DFT results

With r²SCAN, we obtain for cubic RuAl [Pm-3m, #221] (shear plane (110), shear direction [1-10], remaining stresses zero) a small-strain shear modulus of 92 GPa.

Calculations on SiHI on the Ru/Si-terminated CsCl-type RuSi(110) surface with rev-vdW-DF2 yield a sum of net atomic Bader charges over the adsorbate of 0.19 e, a ΔΦ (after minus before adsorption) at one adsorbate per 0.97 nm² of 0.20 eV and an upper end of the adsorbate's harmonic vibrational spectrum of 2077 cm^-1.

Calculations on R3m InGaZnO4 with 25% of the In atoms replaced by Ta (3.1×10²¹ cm⁻³) (crystal with separate Ga and Zn layers, neutral dopants in a periodic supercell, undoped r2SCAN lattice parameters, without SOC) with HSE06 on r2SCAN geometries (remark: this method missed its lab check) yield a computed energy gap change of the dopant-free host with an equal number of excess electrons in a homogeneous neutralizing background of -0.244 eV, an increase in the absorption threshold energy on adding the same number of electrons to the undoped host in jellium of 1.878 eV, a Drude effective mass of the pure host with as many conduction electrons on a homogeneous positive background of 0.610 m₀ and a bare plasma energy of the jellium-doped host at the same electron density of 2.63 eV.

With PBEsol, we obtain for the band of the rock of SiH3 bonded to Si (2 modes per cell) at the reacting site after the step Si2H6(g) → Si2H5* + H* (at an adatom and the nearest rest atom (bare Si and bare Si)) on clean Si(111)-2×2 with adatoms (1.5 nm² cell) (remark: not checked against measurements; the product may have lower forms; rough, from few k-points) a total in-plane IR intensity per cell (both components added) of 18 km/mol.

With PBEsol (partly with r2SCAN force constants) + T-matrix and Boltzmann transport, we obtain for substitutional Ni on the C site in 3C-SiC [F-43m, #216] (zero net charge) (remark: the same calculation in r2SCAN missed its lab check; may not be converged in the phonon mesh; from a small supercell, whose images affect the defect strongly; the force constants are rough) a lattice thermal conductivity at 300 K for a defect concentration of 1 × 10¹⁷ cm⁻³ of 476 W/m-K, a lattice thermal conductivity at 300 K for a defect concentration of 1 × 10¹⁸ cm⁻³ of 432 W/m-K, a lattice heat conductivity for 1 × 10¹⁹ defects per cubic centimeter at 300 K of 291 W/m-K and a phononic thermal conductivity at 300 K with 1 × 10²⁰ defects per cubic centimeter of 115 W/m-K.

Calculations on RuO2* → RuO* + O* on Ru(0001) already carrying 5.9 × 10¹⁴ N adatoms/cm² (surface cell area 1.02 nm²) with harmonic transition-state theory on optB88-vdW//rev-vdW-DF2 (remark: the same calculation in rev-vdW-DF2 missed its lab check on clean surfaces' barriers; any barrier to entering the layer is left out) yield a log10(sr) at 300 °C, with sr the reactive sticking coefficient without blocking by the layer of 0.0.

Calculations on a Cl atom (bonded to Hf; Cl-Hf 2.36 Å) of intact adsorbed HfCl4 on bare a-Al2O3 surface (θ = 0.90 nm⁻²) with r2SCAN on r2SCAN+rVV10 geometries (remark: one small patch, and a learned potential made the glass; at best metastable, as a reacted form is lower) yield a ground-state Bader charge of Cl of -0.61 e, a Bader charge of Cl with the core hole (hole charge included) of 0.08 e and a core-hole-induced increase in the adsorbate's Bader electron count (overestimates CT) of 0.14.

With r²SCAN, we obtain for Mn impurity at the fcc-Cu Σ13(510)[001] STGB (1 solute atom per 0.98 nm²) (remark: only its sign was checked against measurements) an effect of solute on work of separation, per solute atom, Rice-Wang (positive = cohesion-enhancing, negative = embrittling), without solute rearrangement to other surface sites of 0.42 eV and a change in work of separation per unit area (solute left in its as-cleaved position) of 0.07 J/m².

Calculations on one Xe atom in non-crystalline SiC hydrogenated to 42 at.% H (cell formula Si40C44H60) (lowest-energy site in one cell, centered 2.2 Å from the nearest atom of the pristine glass, shortest contact Xe–H 2.53 Å) with rev-vdW-DF2 on r2SCAN+rVV10 geometries (remark: not checked against measurements; the glass is a bond-switching model) yield a solution energy E_sol (gas-phase reference, negative = bound) of 0.68 eV.

With HSE06, we obtain for an interstitial F atom in α-quartz GeO2 [P3121, #152] (remark: a lower state may be missing; the guest may have taken a host atom's site; the host's gap may be too narrow; this method missed its lab check) a (+2/+1) defect level above the top of the valence band of 1.58 eV and a (+2/+1) defect level below the bottom of the conduction band of 4.27 eV.

Calculations on a C atom (bonded to 2 N, and to Hf of the surface) of intact adsorbed 1,3-dimethylimidazol-2-ylidene on HfO2 (amorphous, 6.7 surface OH per nm²) (θ = 0.84 nm⁻²) with PBEsol ΔSCF on r2SCAN+rVV10 geometries (remark: not checked against measurements; one small patch, and a learned potential made the glass) yield a core-level C 1s binding-energy shift (relative to C bonded to 2 N in gaseous IMe) of 0.11 eV.

Calculations on N on O's site near the interface of amorphous Al2O3 on bixbyite In2O3(001) (0.1 Å into the bixbyite In2O3 from interface 1) with r²SCAN (remark: one site in one model; a metastable level in HSE06; includes a wider rearrangement of the stack; the same calculation in HSE06 missed its lab check) yield an EV-referenced ε(+2/+1) of bixbyite In2O3 of 1.05 eV and an EV-referenced ε(+1/0) of bixbyite In2O3 of 0.31 eV.

With rev-vdW-DF2, we obtain for the band of the Ga-H stretch of GaH bonded to three N (9 modes per cell) on GaN(0001), with H on three in four of the top Ga atoms (cell area 1.0 nm²) (remark: the slab has an unscreened polarization field) a harmonic band position averaged over modes with intensities as weights of 1949 cm^-1.

With scalar-relativistic r2SCAN, we obtain for a two-atom system of uncharged Ru and Sn in free space (state: lowest found, energy reference: free atoms) (remark: not checked against measurements) a V(r = 0.8 Å) of 606.9 eV, a V(r = 0.9 Å) of 377.8 eV, a V(r = 1 Å) of 243.6 eV, a V(r = 1.1 Å) of 159.1 eV, a V(r = 1.2 Å) of 104.2 eV and a V(r = 1.3 Å) of 67.59 eV.

Calculations on an Sc_Al + V_N complex at the (10-10)-plane 180° domain wall in wurtzite AlN (inversion boundary IDB* with zigzag structure, defect charge state +1, located at (0.333, 0.667, 0) and (-0.333, 0.333, 0) of the paraelectric parent cell, periodic wall area 93 Å² per defect, wall moved without bending) with LDA on r2SCAN+rVV10 geometries (remark: not checked against measurements) yield a domain-wall motion barrier without the defect, for the same wall area of 2.976 eV.

Calculations on B at the Σ3 (111)[1-10] symmetric tilt grain boundary in bcc W (one solute atom per 0.70 nm²) with r²SCAN (remark: not checked against measurements) yield a ΔE_seg,FS from interstitial bulk W, minimum-energy site on either fracture surface, negative if bound of -2.42 eV.